Calculations on an O atom (bonded to 2 Si at 1.64 to 1.67 Å with an angle of 139°; 0.6 Å into the amorphous SiO2 from the interface) in a stack of Si(111)–SiO2 interface with HSE06 hybrid DFT (remark: one small model of the interface) yield a ground-state O partial charge from intrinsic atomic orbitals of -0.90 e.

Calculations on an O atom (bonded to 3 Zr at 2.03 to 2.12 Å; 5.6 Å into the amorphous Hf0.5Zr0.5O2 from the interface) in a stack of a-Hf0.5Zr0.5O2-coated a-SiO2 with HSE06 hybrid DFT (remark: one small model of the interface) yield a ground-state O partial charge from intrinsic atomic orbitals of -0.76 e.